Simulation summary

With DFT-r2SCAN, we obtain for Ca3Rh2Ge3O12 (Ia-3d) a vibrational free energy F_vib at T = 50 K of 72 meV atom⁻¹, a vibrational free energy F_vib at T = 100 K of 71 meV atom⁻¹, a vibrational free energy F_vib at T = 200 K of 63 meV atom⁻¹, a vibrational free energy F_vib at T = 298 K of 49 meV atom⁻¹, a vibrational free energy F_vib at T = 600 K of -30 meV atom⁻¹ and a vibrational free energy F_vib at T = 1000 K of -189 meV atom⁻¹.

With HSE06 + SOC, we obtain for holes in Cu2Nb8O21 (C2/m) (remark: The holes are so heavy that they may hop rather than move in bands, which the calculation assumes) a Seebeck coefficient α for a doping density of 1e+18/cm³ at 900 K of 812 μV K⁻¹, a Seebeck coefficient α for a doping density of 1e+19/cm³ at 900 K of 613 μV K⁻¹, a Seebeck coefficient α for a doping density of 1e+20/cm³ at 900 K of 414 μV K⁻¹ and a Seebeck coefficient α for a doping density of 1e+21/cm³ at 900 K of 210 μV K⁻¹.